DFT results

rock-salt PbSe (Fm-3m), Li_Pb defect by HSE06 (remark: this method missed its lab check) → highest stable defect charge state 0.00 e, q_min (lowest stable charge state) -1 e
ordered AlSb0.125As0.875 (F-43m), Ge_As defect, an ordered alloy, on the 24g site with 4 Al neighbours at a mean 2.47 Å by DD-RSH-CAM (remark: a further charge may be stable; this method missed its lab check) → highest stable defect charge state 0.00 e, q_min (lowest stable charge state) -1 e
alpha-GeSe (Pnma), Sc on Ge's site by r²SCAN+rVV10 with HSE06 band edges (remark: this method missed its lab check) → highest stable defect charge state 1 e, q_min (lowest stable charge state) -1 e
Al7BN8 (Cm), Mn_B defect, an ordered alloy by r²SCAN with HSE06 band edges (remark: this method missed its lab check) → highest stable defect charge state 2 e, q_min (lowest stable charge state) -1 e